DFT results

Task: estimate the r2SCAN+rVV10 result for one Ar atom in hydrogenated a-SiCN containing 21 atom % H (Si46N32C26H28 supercell) (at one cell's lowest site, centred 2.08 Å from the nearest atom of the undisturbed glass, closest contact Ar to H 2.59 Å, at rest) (remark: the glass is a bond-switching model; bonds of the glass change).
Answer: harmonic wavenumber of the guest with the glass held still (highest mode) 110 cm-1, harmonic wavenumber of the guest with the glass held still (2nd highest mode) 70 cm-1 and harmonic wavenumber of the guest with the glass held still (3rd highest mode) 50 cm-1

Task: estimate the HISS + one-dimensional multiphonon theory with HSE06 coupling result for Sc on Hf's site next to interstitial H in monoclinic HfO2 in P21/c (net spin 1 μB at charge +1 and 0 μB at charge 0) (remark: the host also self-traps holes; from an extrapolated curve; near or past the s-wave limit, so it only shows fast capture; such values missed their lab check badly, and real capture can be far faster).
Answer: direct multiphonon capture cross-section at 300 K (hole capture at charge 0) 2e-14 cm²

Task: estimate the HSE06 + one-dimensional multiphonon theory result for interstitial N in InGaZnO4 in P2/m (with its cations ordered, net spin 2 μB at charge +1 and 1 μB at charge 0, in a metastable form at charge +1) (remark: one charge is never the lowest (negative U); other routes probably dominate; such values missed their lab check badly, and real capture can be far faster).
Answer: direct multiphonon capture cross-section at 300 K (electron capture at charge +1) 5.5e-15 cm², direct multiphonon capture cross-section at 150 K (electron capture at charge +1) 1.2e-14 cm², direct multiphonon capture cross-section at 450 K (electron capture at charge +1) 3.4e-15 cm², direct multiphonon capture coefficient at 300 K (electron capture at charge +1) 1.3e-07 cm³/s, activation energy of the capture cross-section near 300 K (electron capture at charge +1) -0.03 eV and direct multiphonon capture cross-section at 300 K (hole capture at charge 0) 8.6e-19 cm²

Q: What does r2SCAN+rVV10 give for the reaction Ru(EtCp)2 → C14H17Ru* + H* (by C-H scission; Ru(EtCp)2 = bis(ethylcyclopentadienyl)ruthenium) at a full inhibitor layer of hexafluoroacetylacetone (enol) (bound by Hhfac → C5HO2F6* + ½ H2; 2.5 per nm²), less one molecule per cell, on clean ruthenium (0001) surface (1.57 nm² cell)?
A: The Bader charge of the reacting C atom at the transition state is -0.36 e and the Bader charge of the reacting H atom at the transition state is 0.03 e.

Q: What does r2SCAN ΔSCF on r2SCAN+rVV10 geometries give for an N atom (bonded to 2 C and Hf, and to Si of the surface; one of 3 alike) of intact adsorbed Hf(NEtMe)4 on bare CoSi2(111), ending in a Si-Co-Si trilayer (coverage 0.91 per nm²) (remark: its lab check passed, but had no case like this)?
A: The core-level N 1s binding energy (from the Fermi level, calibrated to one measured line) is 398.85 eV.

Q: What does LAK on r2SCAN geometries give for a Zn atom (neighbours O at 1.95, 1.97, 1.98, 2.16 and 2.34 Å; nearest metal Ga at 2.88 Å; 4.8 Å from the defect) at an O vacancy (charge +1; the missing O was bonded to 1 In, 1 Ga and 1 Zn; nearest metals Ga at 2.1 Å, In at 2.1 Å, Zn at 2.5 Å, Zn at 3.2 Å and Ga at 3.4 Å) in non-crystalline In–Ga–Zn oxide with [In]:[Ga]:[Zn] = 1:3:6 (remark: not checked against measurements; a learned potential made the glass; the isotropic part lacks core polarization; this form is never the stable one in HSE06)?
A: The isotropic ⁶⁷Zn hyperfine coupling is 18.2 MHz, the principal ⁶⁷Zn hyperfine value (smallest in size) is 17.6 MHz, the principal ⁶⁷Zn hyperfine value (middle in size) is 17.8 MHz and the principal ⁶⁷Zn hyperfine value (largest in size) is 19.0 MHz.

Task: estimate the r2SCAN result for the 11 non-hydroxyl O atoms (those within 4 Å of the defect) at interstitial H (charge +1; as a hydroxyl; nearest metals Ga at 2.4 Å, Ga at 2.5 Å, Ga at 2.5 Å, Ga at 2.7 Å and Ga at 2.8 Å) in Ga2O3 in the amorphous phase (remark: not checked against measurements; a learned potential made the glass; without the cell's charged background, about 0.2 eV higher per unit of positive charge).
Answer: mean initial-state O 1s binding-energy shift (relative to the same atoms without the defect) 0.07 eV

Q: What does r2SCAN+rVV10 give for Ba-substituted m-phase Hf0.5Zr0.5O2 (P21/c) with a Ba cation fraction of 9.38% and a compensating O-vacancy fraction of 4.69% (stress-free, one quasi-random Zr15Hf14Ba3O61 cell)?
A: The mean Born effective charge of Ba is 2.85 e, the mean Born effective charge of Hf is 5.15 e, the mean Born effective charge of Zr is 5.20 e and the mean Born effective charge of O is -2.60 e.

Task: estimate the harmonic transition-state theory on RPBE//rev-vdW-DF2 result for the reaction Al(CH3CH(CH2)CH3)3* → Al(CH3CH(CH2)CH3)2* + CH3CH(CH2)CH3* on Al-terminated θ-CuAl2(001) precovered with 21.9 Cu per nm² (1.83 nm² cell) (remark: the layer has a lower arrangement that the search missed; the layer is metastable; may be too fast, as any rise to the separated fragments isn't counted).
Answer: log10 of the forward rate constant in s⁻¹ (200 °C) 11.5, log10 of the forward rate constant in s⁻¹ (300 °C) 11.8, log10 of the forward rate constant in s⁻¹ (400 °C) 12.0 and log10 of the reaction probability per collision from the gas (300 °C) -7.6

Task: estimate the optB88-vdW//r2SCAN+rVV10 result for the reaction Hacac → acac* + H* (by O-H scission; Hacac = acetylacetone (enol)) on bare Co(0001) (0.84 nm² cell) (remark: not checked against measurements).
Answer: reaction energy (from the separated reactants to the adsorbed products) -1.44 eV

Task: estimate the r2SCAN + transition-state theory with r2SCAN vibrations result for an isolated Si adatom on C54-type TiSi2(111) with Si termination (ideal cut, with a the shortest axis and c the longest) (remark: this method missed its lab check on pure metals' adatoms; another, rearranged cut of this plane is lower; the path runs obliquely to this direction).
Answer: log10 of the defect's own diffusion coefficient in cm²/s at 300 °C (along [-110]) -8.2, log10 of the surface mass-transport diffusivity δD in cm³/s at 100 °C (along [-110], stoichiometric crystal) -24.5, log10 of the surface mass-transport diffusivity δD in cm³/s at 300 °C (along [-110], stoichiometric crystal) -19.3 and log10 of the surface mass-transport diffusivity δD in cm³/s at 400 °C (along [-110], stoichiometric crystal) -17.9

Q: What does rev-vdW-DF2 give for Rh(acac)2 adsorbed on Al/Rh-terminated RhAl(110) (acac: acetylacetonate) (remark: this method missed its lab check)?
A: The formation energy (against Rh(s), CH4(g), H2O(g) and H2(g)) is 9.21 eV.

Q: What does LDA give for layered h-Al0.67Sc0.33N (constrained flat) doped with 8.33 cat.% Mg and with O on 8.33% of the anion sites (stress-free, one quasi-random Al28Sc16Mg4N44O4 cell) (remark: not checked against measurements)?
A: The energy relative to the wurtzite phase is 26.0 meV per formula unit.

Q: What does PBE0-D3(BJ)//ωB97X-D3(BJ) give for the gas-phase EI fragmentation pathway TiF4(C2H4) + e⁻ → [TiF4]⁺ + C2H4 + 2e⁻ (remark: not checked against measurements)?
A: The thermochemical threshold energy at 0 K is 14.45 eV.

Q: What does LAK give for Pd3Be in Cmcm (r2SCAN structure, axes a < c < b)?
A: The ballistic conductance per area (across the (001) plane) is 0.547 ×10¹⁵ S/m², the ballistic conductance per area (across the (100) plane) is 0.728 ×10¹⁵ S/m², the ballistic conductance per area (across the (010) plane) is 0.585 ×10¹⁵ S/m², the ballistic conductance per area (across the (110) plane) is 0.704 ×10¹⁵ S/m², the ballistic conductance per area (across the (101) plane) is 0.693 ×10¹⁵ S/m² and the ballistic conductance per area (across the (011) plane) is 0.539 ×10¹⁵ S/m².

Q: What does ωB97M-V/SMD//B3LYP-D4 with 12 explicit outer waters give for [Cd(C2H6O7P2)(H2O)4] in water (octahedral, singlet, ligand bound by 2 phosphoryl O, protonated at alcohol O and phosphoryl O ×2; ligand, in any protonation state: 1-hydroxyethane-1,1-diphosphonate)?
A: The total intrinsic atomic orbital charge on the outer waters is 0.14 e.

Task: estimate the HSE06 on r2SCAN+rVV10 geometries result for Ta in place of Hf paired with N in place of O at the 180° domain wall on (010) in polar orthorhombic (Pca21) Hf0.5Zr0.5O2 (with the tetragonal pattern kept and the polar layers in register, cations ordered in planes that alternate along c, charge 0, defect at (0, 0, 0) and (0.25, -0.25, 0.25) of the non-polar parent's cell, 3-fold O site, one defect per 53 Å² of wall, wall moving with oxygen staying in its cation tetrahedron) (remark: not checked against measurements).
Answer: barrier for the same area of wall without the defect 0.145 eV

Q: What does r2SCAN + Landauer transport give for the bcc Mo(001) / Si-terminated fluorite CoSi2(001) junction (listed from the bottom up, matched at 13:9 surface cells, strained by up to 0.4%, each crystal's close-packed rows turned from the last one's by 34°) (remark: this method missed its lab check on sharp joins of pure metals; an idealized interface; it has moments that may be an artifact)?
A: The specific resistance is 3.41 fΩ m², the mean electron reflection probability (incident from the lower Mo) is 81.9 %, the mean electron reflection probability (incident from the upper CoSi2) is 70.9 % and the Landauer conductance per area is 0.2243 ×10¹⁵ S/m².

Q: What does HSE06 on r2SCAN geometries give for an O atom (bonded to 3 In and 1 Zn at 1.98 to 2.26 Å) in non-crystalline In–Ga–Zn oxide with [In]:[Ga]:[Zn] = 5:1:3 (defect-free, quenched sample 4) (remark: such values missed their lab check; a learned potential made the glass)?
A: The quadrupole coupling C_Q of ¹⁷O is 2.40 MHz.

Task: estimate the harmonic transition-state theory on RPBE//rev-vdW-DF2 result for the reaction HBr* + O* → OH* + Br* on W(110) (remark: no saddle, as the path falls straight to the products).
Answer: log10 of the forward rate constant in s⁻¹ (200 °C, per site at unit coverages) 12.0, log10 of the forward rate constant in s⁻¹ (300 °C, per site at unit coverages) 11.9, log10 of the forward rate constant in s⁻¹ (400 °C, per site at unit coverages) 11.9 and log10 of the backward rate constant in s⁻¹ (300 °C, per site at unit coverages) 4.7

Task: estimate the r2SCAN+rVV10 result for the reaction Si-OH + HCl → Si-Cl + H2O of one molecule with one Si-OH bond in non-crystalline SiO2 with 1 mol of OH per 6 mol of Si (simulation cell Si36O75H6) (at one 1.62 Å bond picked for a low transition state, with the attacked Si bonded to 4 O, and the leaving O to 1 H and 1 Si at an angle of 118° to the bond, at the transition state) (remark: the glass is a bond-switching model; a higher saddle may lie on the way).
Answer: distance from the attacked Si to the leaving O 1.76 Å, distance from the attacked Si to the molecule's Cl 2.59 Å, distance from the molecule's Cl to the transferred H 1.94 Å and distance from the leaving O to the transferred H 1.00 Å

Task: estimate the HSE06 result for wurtzite AlN in which Be replaces 4.17% of the cations and O replaces 4.17% of the anions (stress-free, one quasi-random Al46Be2N46O2 cell) (remark: this method missed its lab check).
Answer: theoretical band gap (counting any defect levels) 5.6 eV

Q: What does scalar-relativistic PBE0 give for an isolated pair of neutral Mo and Te atoms (lowest electronic state found, relative to the separate atoms) (remark: not checked against measurements)?
A: The interaction energy (2.4 Å apart) is -2.373 eV.

Q: What does r2SCAN+rVV10 give for an N atom (in C6H18N3Ti; bonded to 2 C and Ti, and to Mo of the surface; one of 2 alike) of the adsorbed product of the step Ti(NMe2)4 → Ti(NMe2)3* + NMe2* on adsorbate-free Mo(110) (coverage 0.89 per nm²) (remark: the product may have lower forms)?
A: The bond length N-C is 1.47 Å, the bond length N-Ti is 2.08 Å, the bond length N-Mo (to the surface) is 2.23 Å and the height above the adsorbate-free surface's top heavy atom is 2.4 Å.

Q: What does optB88-vdW//rev-vdW-DF2 give for AlI adsorbed on Al-terminated Al3Ti(110) (remark: the same calculation in rev-vdW-DF2 missed its lab check on binding energies)?
A: The harmonic free energy of adsorption at 10 Pa (200 °C) is -0.89 eV, the harmonic free energy of adsorption at 10 Pa (300 °C) is -0.65 eV and the harmonic free energy of adsorption at 10 Pa (400 °C) is -0.41 eV.

Q: What does r2SCAN give for an O atom (bonded to 1 In and 2 Zn; 3.87 Å from the defect) at interstitial H (charge -1; as a hydroxyl; nearest metals Zn at 2.6 Å, In at 2.6 Å, In at 2.7 Å, Ga at 3.0 Å and Ga at 3.1 Å) in amorphous In-Ga-Zn oxide (In:Ga:Zn = 1:3:2) (remark: such values missed their lab check; a learned potential made the glass; metals trap two of the electrons, and in HSE06 such forms are almost never as stable as charge +1)?
A: The quadrupole coupling C_Q of ¹⁷O is 4.04 MHz and the field-gradient asymmetry η is 0.46.

Task: estimate the ωB97M(2)//PBE0-D3(BJ) result for the gas-phase reaction Zr(N(CH3)2)3Cp → ZrH(N(CH3)2)2Cp + CH3NCH2 (remark: the same calculation in ωB97M-V missed its lab check on main-group barriers; the saddle lies below the separated products).
Answer: activation enthalpy at 298 K (one step) 177.1 kJ/mol

Q: What does r2SCAN give for Pb on Ge's site in zinc-blende GeSi in F-43m (ordered model, neutral)?
A: The displacement of Pb from the lattice site is 0.00 Å.

Task: estimate the transition-state theory on rev-vdW-DF2//r2SCAN+rVV10 result for the reaction [C2H5O]* + Ru(EtCp)(dmpd) → dmpd* + [C2H5O]Ru(EtCp) (Ru(EtCp)(dmpd) = (2,4-dimethylpentadienyl)(ethylcyclopentadienyl)ruthenium) at a full inhibitor layer of ethanol (bound by EtOH → C2H5O* + ½ H2; 6.7 per nm²) on bare TiN(100) slab (1.78 nm² cell, gas at 10 Pa) (remark: not checked against measurements; from a constrained structure, not a true saddle; its electronic state is in doubt; the final products' energy is unknown; with estimated vibrations).
Answer: log10 of the net rate per site in s⁻¹, ignoring competing reactions (150 °C) -75.8, log10 of the net rate per site in s⁻¹, ignoring competing reactions (250 °C) -61.6 and log10 of the net rate per site in s⁻¹, ignoring competing reactions (350 °C) -51.9

Task: estimate the non-spin-polarized r2SCAN+rVV10//rev-vdW-DF2 in VASP result for the reaction Si2* → 2 Si* on NbSi2(10-12) (remark: the same calculation in rev-vdW-DF2 missed its lab check; these minima needn't be the lowest).
Answer: forward barrier from the local minimum just before the transition state 0.369 eV and reverse barrier from the local minimum just after the transition state 0.245 eV

Task: estimate the LAK ΔSCF on r2SCAN geometries result for a Zn atom (neighbours O at 1.97, 2.00 and 2.07 Å; H at 1.65 Å; nearest metal Zn at 2.67 Å; 1.65 Å from the defect) at interstitial H (charge -1; as H on metal; nearest metals Zn at 1.6 Å, In at 1.9 Å, Zn at 2.4 Å, Zn at 2.7 Å and In at 2.8 Å) in amorphous In-Zn mixed oxide with a molar In-to-Zn ratio of 1:1 (remark: not checked against measurements; a learned potential made the glass; usually not the lowest form at this charge; without the cell's charged background, about 0.2 eV higher per unit of positive charge).
Answer: core-level Zn 2p binding-energy shift (relative to its element's mean in the defect-free film) 0.22 eV

Q: What does LDA give for wurtzite AlN alloyed with In at 25% of the cation sites (stress-free, one quasi-random Al36In12N48 cell) (remark: not checked against measurements)?
A: The lattice constant a is 3.187 Å and the lattice constant c is 5.131 Å.